DFT results

La3N2 (R-3m), on the lattice of Y3N2 by HSE06+D3(BJ) => DOS within ~0.2 eV of E_F 0.258 states/eV per atom
Ti2SiGe3 (Cm) by DFT (PBEsol) => DOS within ~0.2 eV of E_F 0.537 states/eV per atom, orientationally averaged unscreened plasma frequency 5.777 eV, product of resistivity and electron mean free path, averaged over directions 9.636 10⁻¹⁶ Ω m²